Calculated properties

CrMnCoSi [F-43m] by r2SCAN meta-GGA → permittivity at 633 nm (ε1) 16, permittivity at 633 nm (ε2) 20